Crystal & Symmetry & Method & Cell volume per atom [Å3/atom] \\
\hline
MgHfN2 & I41/amd & r2SCAN meta-GGA & 11.2 \\
Sc6V24C25 & P4/m & r2SCAN meta-GGA & 10.3 \\
Nb4S9 & No. 160 & r2SCAN+rVV10 & 22.7 \\
Hf2ZrCN2 & No. 194 & r2SCAN meta-GGA & 12.1 \\